First-principles data

When bcc vanadium metal is calculated with PBEsol+DMFT, the maximum dynamically screened moment of a d shell in the paramagnetic state is 0.347 μB and the largest unscreened (instantaneous) d-shell local moment is 1.930 μB.
When Bi3NaO4Br2 [Amm2, no. 38] is calculated with HSE06 hybrid DFT, the computed E_g (direct) is 3.849 eV.
We ran DFT-LDA on the neutral Mo vacancy (V_Mo) (6-fold site) in Mo10Si5P [C2, no. 5] (supercell of 32 atoms) and found that its mean density of states in a window of roughly ±0.4 eV centred on E_F is 0.654 states/eV per atom.
We ran r2SCAN meta-GGA on the neutral Fe vacancy (V_Fe) (site 1 of 4) in NiFe15 [Pm-3m, no. 221] (supercell of 32 atoms) and found that its mean density of states in a window of roughly ±0.4 eV centred on E_F is 0.660 states/eV per atom, its DOS spin polarization near E_F is -59.13 % and its highest spin magnetic moment among all atomic sites is 2.953 μB.
We ran EAM (force field) on CoAg2Al2 [R3m] (remark: without LO-TO splitting) and found that its highest-frequency Γ mode without LO–TO splitting is 277 1/cm.
We ran HSE06 hybrid DFT on the neutral C interstitial (C_i) in AlAu8 [C2/m, no. 12] (supercell of 27 atoms) and found that its mean density of states in a window of roughly ±0.4 eV centred on E_F is 0.250 states/eV per atom.
When I substituting for Te in Sc6RuTe2 [P31m] (1 in 6) is calculated with rVV10, the mean density of states in a window of roughly ±0.4 eV centred on E_F is 0.966 states/eV per atom.
We ran BEEF-vdW on the (101) face of Ag6Ba2As5 [I4/mmm, no. 139] (film 4.5 angstroms in thickness) and found that its mean density of states in a window of roughly ±0.2 eV centred on E_F is 0.275 states/eV per atom.
When the (110) face of La2MgN2 [I4/mmm, no. 139] (film 10.6 angstroms in thickness) is calculated with HISS+SOC (remark: doubtful: it includes the strain energy of another functional's geometry), the surface energy γ is 0.7 J/m².
We ran HSE06 hybrid DFT on an In atom occupying a Sn lattice site (In_Sn) in SnTi3 [Pm-3m, no. 221] (substitution level 1/8) and found that its energy of substitution is 0.7 eV.
When the (110) face of GaZnScCa [F-43m, no. 216] (film 7.3 angstroms in thickness) is calculated with DFT (PBEsol), the surface energy γ is 1.0 J/m².
When Ti2MoAu [P4/mmm] is calculated with HSE06 hybrid DFT, the mean density of states in a window of roughly ±0.4 eV centred on E_F is 0.613 states/eV per atom.
We ran LAK on Co5Zr [F-43m, no. 216] and found that its mean density of states in a window of roughly ±0.4 eV centred on E_F is 0.907 states/eV per atom, its DOS spin polarization near E_F is -55.24 % and its highest spin magnetic moment among all atomic sites is 1.991 μB.
When the (110) surface of TaNbW2 [Fm-3m] (4.5 Å film) is calculated with HISS, the vacuum work function is 4.8 eV.
We ran PBEsol+DMFT on a thin film exposing the (110) face of Ru2WSi (thickness ≈ 8 Å, indices referred to the ordered cell) and found that its maximum dynamically screened moment of a d shell in the paramagnetic state is 0.087 μB, its largest unscreened (instantaneous) d-shell local moment is 1.482 μB and its m*/m_band is 1.104.
When the (11-20) surface of BaSrZnAl [R3m] (6.7 Å film) is calculated with r2SCAN+SOC (remark: doubtful: it includes the strain energy of another functional's geometry), the surface energy γ is 0.6 J/m².
When a nanosheet of ZrSHBr [R3m, no. 160] (layer count 1) is calculated with vdW-DF3-opt1 (remark: doubtful), the VBM depth below vacuum is 6.9 eV.
We ran r2SCAN meta-GGA on the neutral F vacancy (V_F) in SnMn2F6 [P-31m, no. 162] (supercell of 27 atoms) and found that its computed energy gap between occupied and unoccupied states is 1.230 eV.
We ran HSE06 hybrid DFT on the (001) face of In6Zr5Y [Immm, no. 71] (film 13.4 angstroms in thickness) and found that its vacuum work function is 4.0 eV.
We ran r2SCAN meta-GGA on neutral antisite Sb on the In sublattice (Sb_In) (site 3 of 4) in In3As2Sb [Pmm2, no. 25] (supercell of 24 atoms) and found that its mean outward relaxation of the nearest neighbours around the defect is 0.104 Å and its largest displacement magnitude among host-lattice atoms is 0.146 Å.
We ran HSE06 hybrid DFT on the (010) face of CuAuBa2 [Amm2, no. 38] (film 9.1 angstroms in thickness) (remark: doubtful) and found that its mean density of states in a window of roughly ±0.2 eV centred on E_F is 0.681 states/eV per atom.
We ran HSE03 on the (100) face of Ni7Pd3 [C2/m, no. 12] (film 12.7 angstroms in thickness) and found that its mean density of states in a window of roughly ±0.2 eV centred on E_F is 0.300 states/eV per atom, its DOS spin polarization near E_F is -28.29 % and its highest spin magnetic moment among all atomic sites is 1.210 μB.
When the (001) face of Li2O (lithia) [P42/mnm, no. 136] (film 4.6 angstroms in thickness) is calculated with optB88-vdW, the VBM depth below vacuum is 5.1 eV.
When a Cd atom occupying an In lattice site (Cd_In) in In2AsBi [I-42d, no. 122] (substitution level 1/16) is calculated with HSE06 hybrid DFT (remark: doubtful), the net spin magnetisation per cell is 1 μB.